Computed values

Within HSE, a complex of gallium-site beryllium and nitrogen-site phosphorus in hexagonal GaN (charge 0, spin 1/2, about Cs symmetry, nucleus: Ga with 3 N at 1.92 to 1.94 Å and 1 P at 2.24 Å, 2.24 Å from the atom with the most spin, mean of 2 alike) (remark: the isotropic part lacks core polarization) is found to have a ⁶⁹Ga isotropic hyperfine coupling of -39.0 MHz and a b(⁶⁹Ga) (axial hf term, A∥ = a + 2b) of 4.62 MHz.